DFT results

compound	case	functional	ruthenium–hydrogen bond length [Å]	length of the shortest ruthenium–ruthenium bond [Å]	max. Ru-Ru bond distance [Å]
Ru(0001)-(2×2) with 0.25 ML of O in hcp sites	surface Ru atom (bonded to H and 9 Ru; 1.2 Å below the adsorbate-free surface's top heavy atom) beside intact adsorbed HexSH, at a coverage of 0.99/nm²	r2SCAN+rVV10	2.04	2.56	2.71